formula & space group & system & functional & ionization energy [eV] \\
\hline
scandium bismuth oxide (ScBiO3) & P21/c, monoclinic & (010) surface plane, 11.1 Å thick & HSE06 & 6.24 \\
LaHCl2 & R3m, rhombohedral & freestanding sheet, 2 monolayers & r2SCAN+D3(BJ) & 7.91 \\